H2_ads → 2 H_ads on Mo(110) ((CH3)3CN precoverage = 1.7 nm⁻²), supercell area of 1.75 nm²
functional: RPBE//rev-vdW-DF2
remark: the clean surface's cell may differ in width
ΔEa,app (covered − clean), with gas-phase reference states: 0.05 eV

RuO4* → RuO3* + O* on Ru(0001) precovered with 11.8 H/nm², supercell area of 1.02 nm²
functional: r2SCAN+rVV10//rev-vdW-DF2
remark: the same calculation in rev-vdW-DF2 missed its lab check on clean surfaces' barriers; the clean surface's value is doubtful
ΔEa,app (covered − clean), with gas-phase reference states: 1.52 eV